Computed values

ωB97M-V/SMD//B3LYP-D4 with 12 explicit outer waters gives [Ru(HCO3)(OH)(H2O)4]⁺ dissolved in water (octahedral, doublet, ligand bound by 1 O, protonated at O; ligand, in any protonation state: carbonate) a combined IAO charge of all outer-sphere H2O molecules of 0.48 e.
ωB97M-V/SMD//B3LYP-D4 with 12 explicit outer waters gives aqueous [Cd(C2H6O7P2)(H2O)4] (octahedral, singlet, ligand bound by 2 phosphoryl O, protonated at alcohol O and phosphoryl O ×2; ligand, in any protonation state: 1-hydroxyethane-1,1-diphosphonate) a combined IAO charge of all outer-sphere H2O molecules of 0.14 e.
ωB97M-V/SMD//B3LYP-D4 with 12 explicit outer waters predicts that the [Ru(H2PO4)(H2O)5]²⁺ complex in water (octahedral, doublet, ligand bound by 1 phosphoryl O, protonated at phosphoryl O ×2; ligand, in any protonation state: phosphate) has a combined IAO charge of all outer-sphere H2O molecules of 0.84 e.
ωB97M-V/SMD//B3LYP-D4 with 12 explicit outer waters predicts that aqueous [CeCl2(H2O)6]²⁺ (square antiprismatic, singlet) has a combined IAO charge of all outer-sphere H2O molecules of 0.74 e.
ωB97M-V/SMD//B3LYP-D4 with 12 explicit outer waters gives the [Co(C2H3N3)2(H2O)4]²⁺ complex in water (octahedral, quartet, ligand bound by 2 ring N, protonated at ring N ×2; ligand, in any protonation state: 1,2,4-triazole) a combined IAO charge of all outer-sphere H2O molecules of 0.42 e.
ωB97M-V/SMD//B3LYP-D4 with 12 explicit outer waters gives [CoI(H2O)5]⁺ dissolved in water (six-coordinate octahedral, total spin 3/2) a combined IAO charge of all outer-sphere H2O molecules of 0.40 e.
ωB97M-V/SMD//B3LYP-D4 with 12 explicit outer waters predicts that [Sn(NH3)2(OH)(H2O)]⁺ dissolved in water (disphenoidal geometry, multiplicity 1) has a combined IAO charge of all outer-sphere H2O molecules of 0.00 e.
ωB97M-V/SMD//B3LYP-D4 with 12 explicit outer waters predicts that aqueous [Cu(HO2)(OH)(H2O)3] (square pyramidal, doublet, ligand bound by 1 O, protonated at O; ligand, in any protonation state: peroxide) has a combined IAO charge of all outer-sphere H2O molecules of -0.05 e.
ωB97M-V/SMD//B3LYP-D4 with 12 explicit outer waters gives [TaF5(OH)]− in water (S = 0 state in an octahedral environment) a combined IAO charge of all outer-sphere H2O molecules of -0.02 e.
ωB97M-V/SMD//B3LYP-D4 with 12 explicit outer waters gives the aqueous [MoOF(OH)4]²⁻ ion (octahedral coordination, spin doublet) a combined IAO charge of all outer-sphere H2O molecules of -0.59 e.
ωB97M-V/SMD//B3LYP-D4 with 12 explicit outer waters gives aqueous [MnF(OH)(H2O)4]⁺ (octahedral, quintet) a combined IAO charge of all outer-sphere H2O molecules of 0.37 e.
ωB97M-V/SMD//B3LYP-D4 with 12 explicit outer waters predicts that [Cr(NH2OH)(H2O)5]³⁺ dissolved in water (octahedral, quartet, ligand bound by 1 O on N, protonated at amine N; ligand, in any protonation state: hydroxylamine) has a combined IAO charge of all outer-sphere H2O molecules of 0.87 e.
ωB97M-V/SMD//B3LYP-D4 with 12 explicit outer waters predicts that the [MnF(H2O)5]²⁺ complex in water (octahedron, 2S+1 = 5) has a combined IAO charge of all outer-sphere H2O molecules of 0.80 e.
ωB97M-V/SMD//B3LYP-D4 with 12 explicit outer waters predicts that [Ni(C2H6O7P2)(H2O)4] dissolved in water (octahedral, triplet, ligand bound by 2 phosphoryl O, protonated at alcohol O and phosphoryl O ×2; ligand, in any protonation state: 1-hydroxyethane-1,1-diphosphonate) has a combined IAO charge of all outer-sphere H2O molecules of 0.15 e.
ωB97M-V/SMD//B3LYP-D4 with 12 explicit outer waters predicts that [SnCl5(H2O)]− in water (S = 0 state in an octahedral environment) has a combined IAO charge of all outer-sphere H2O molecules of 0.05 e.
ωB97M-V/SMD//B3LYP-D4 with 12 explicit outer waters gives aqueous [Ni(NO3)(OH)(H2O)4] (octahedral, triplet, ligand bound by 1 O; ligand, in any protonation state: nitrate) a combined IAO charge of all outer-sphere H2O molecules of 0.01 e.